Computed values

Compound	Theory	Remark	Barrier height for holes going from the film to the substrate [eV]	Barrier height for electrons going from the substrate to the film [eV]
trigonal neodymium oxyselenide (0001)/wurtz-stannite Cu2HgSiSe4(010) interface	r2SCAN+rVV10 with HSE06 band edges	4f levels left out	-0.148	1.79